DFT results

crystal, symmetry, system, theory, residual resistivity [μΩ cm], residual resistivity per defect concentration [μΩ cm per % of sites]
RuAl, Pm-3m, "randomly placed Si atoms on Al sites, 25.0 per 100 lattice sites, or 50% of the Al sites, atoms at rest, averaged over directions", LDA + Kubo-Greenwood on PBEsol geometries, 8.2, 0.33